First-principles data

formula & system & method & remark & result \\
\hline
reaction cyclo[C(CH3)CH2CH2CHCH]* → MeCpH* + H* on Pt(111) & MeCpH: 1-methylcyclopentadiene & r²SCAN+rVV10//rev-vdW-DF2 & not checked against measurements & reaction energy (each species adsorbed separately) -0.41 eV \\
H/Si(100)-(2×1) at 1 ML coverage (one H on each dimerized Si) & gain peak (mostly the Si-H stretch of SiH bonded to three Si) in the infrared difference spectrum (after less before, reacting groups only, field normal to the surface, 20 cm-1 line width) of the step Si-H* + RuCp2 → Si-Ru(C5H5)* + CpH, 1.2 nm² supercell & r²SCAN+rVV10 & not checked against measurements; this method's intensities are noisy on Si and Ge, and weak ones by twofold or more; the product may have lower forms & infrared intensity gained (per cell, as that of one line of the same height) 24 km/mol \\